{"compound": "In-Ga-O in the amorphous phase (In:Ga at. ratio 2:1)", "system": "O atom (bonded to 3 In and 1 Ga; 3.65 Å from the defect) at an O vacancy (charge +2; the missing O was bonded to 4 In; nearest metals In at 2.3 Å, In at 2.4 Å, In at 2.5 Å, In at 2.8 Å and In at 3.0 Å)", "method": "r2SCAN", "remark": "such values missed their lab check; a learned potential made the glass", "¹⁷O quadrupole coupling constant (C_Q) [MHz]": -2.13, "η (EFG)": 0.20}